Computed values

[HSE06+D3] C16H11BrO (P21/c), at 0.5 GPa: longest distance from O to its first shell of neighbours = 1.214 Å, change in volume = -4.266 %
[hybrid DFT (HSE06)] Cd4OS3 (Pmn21), +1.5% uniaxial strain along [100]: longest distance from O to its first shell of neighbours = 2.231 Å, mean transverse strain = -0.561 %
[DFT-PBEsol] V₂AgO₆ (P1̄, #2), 8 GPa: longest distance from O to its first shell of neighbours = 2.029 Å, change in volume = -19.58 %
[DFT (r2SCAN)] La₄IrO₇ (C2/m, #12), 6 GPa: longest distance from O to its first shell of neighbours = 2.492 Å, change in volume = -4.419 %
[DFT (r2SCAN)] ordered Sn₀.₇₅Ge₀.₂₅O₂ (Pmmm, #47), -1% (010) biaxial strain: longest distance from O to its first shell of neighbours = 2.095 Å, strain normal to the (010) plane = 0.424 %
[r²SCAN+D3(BJ)] C6H11NO2 (P-1), +0.5% uniaxial strain along [010]: longest distance from O to its first shell of neighbours = 1.266 Å
[DFT (r2SCAN)] SrAl2O4 (P21), -1% biaxial strain in the (100) plane: longest distance from O to its first shell of neighbours = 1.769 Å, strain normal to the (100) plane = 0.759 %
[DFT (r2SCAN)] calcium ferrite-type CaAl₂O₄ (Pnma, #62), 16 GPa: longest distance from O to its first shell of neighbours = 1.925 Å, change in volume = -6.515 %
[DFT (r2SCAN)] paramontroseite vanadium dioxide, -2.4% (010) biaxial strain: longest distance from O to its first shell of neighbours = 2.070 Å, strain normal to the (010) plane = 0.564 %
[DFT (r2SCAN)] orthorhombic perovskite bismuth indate (Pna2₁, #33), uniaxial strain ∥ [010]: +0.8%: longest distance from O to its first shell of neighbours = 2.525 Å, mean transverse strain = -0.251 %
[DFT (r2SCAN)] Ba₂In₂O₅ (barium indate) (Ima2, #46), +0.5% (001) biaxial strain: longest distance from O to its first shell of neighbours = 2.333 Å, strain normal to the (001) plane = -0.418 %
[hybrid DFT (HSE06)] Sc₂VAsO₈ (Amm2, #38), +0.75% (001) biaxial strain: longest distance from O to its first shell of neighbours = 1.764 Å, strain normal to the (001) plane = -0.752 %
[DFT (r2SCAN)] Sr₃LaRuZnO₈ (Amm2, #38), +0.8% (100) biaxial strain: longest distance from O to its first shell of neighbours = 2.393 Å, strain normal to the (100) plane = -0.697 %
[DFT (r2SCAN)] Ba₄AgAuO₆ (Cmcm, #63), 15 GPa: longest distance from O to its first shell of neighbours = 2.087 Å, change in volume = -13.35 %
[DFT (r2SCAN)] SrTi₃O₇ (P2₁/m, #11), uniaxial strain ∥ [100]: -1%: longest distance from O to its first shell of neighbours = 2.302 Å, mean transverse strain = 0.283 %
[hybrid DFT (HSE06)] MgBi2O4 (C2/m), at 6 GPa: longest distance from O to its first shell of neighbours = 2.318 Å, change in volume = -9.122 %
[HSE06+D3] C₁₄H₁₂N₂O₄ (P1̄, #2), +1.6% (001) biaxial strain: longest distance from O to its first shell of neighbours = 1.225 Å, strain normal to the (001) plane = -2.334 %
[hybrid DFT (HSE06)] sanmartinite (zinc tungstate), +1% (010) biaxial strain: longest distance from O to its first shell of neighbours = 2.129 Å, strain normal to the (010) plane = -1.025 %
[hybrid DFT (HSE06)] SrZrO₃ (SZO) (Cmcm, #63): longest distance from O to its first shell of neighbours = 2.096 Å
[DFT (r2SCAN)] Ta₆O (C2/m, #12), 3 GPa: longest distance from O to its first shell of neighbours = 2.319 Å, change in volume = -1.327 %
[DFT-PBEsol] Li₂CoCrO₄ (C2/m, #12), uniaxial strain ∥ [001]: +1.5%: longest distance from O to its first shell of neighbours = 2.191 Å, mean transverse strain = -0.371 %
[r²SCAN+rVV10] Mo₂O₂ICl₇ (P1, #1), -1.5% (100) biaxial strain: longest distance from O to its first shell of neighbours = 1.706 Å, strain normal to the (100) plane = 0.561 %
[hybrid DFT (HSE06)] NaLa2TaO6 (P21/c), -1.5% biaxial strain in the (001) plane: longest distance from O to its first shell of neighbours = 1.996 Å, strain normal to the (001) plane = 1.805 %
[hybrid DFT (HSE06)] Ba₄Mg₄AsP₃O₂ (Amm2, #38), -4.5% (010) biaxial strain: longest distance from O to its first shell of neighbours = 2.133 Å, strain normal to the (010) plane = 0.548 %